At the DFT (r2SCAN) level, α-NaAlO2 in No. 166 shows a volume of 9.4 Å³/atom. At the DFT (r2SCAN) level, AlCrVO7 in No. 2 (no spin) shows a volume of 12.7 Å³/atom. At the r2SCAN+rVV10 level, TlNO2 in No. 38 shows a volume of 16.1 Å³/atom. At the DFT (r2SCAN) level, Li2ZnSiO4 in No. 82 shows a volume of 10.2 Å³/atom.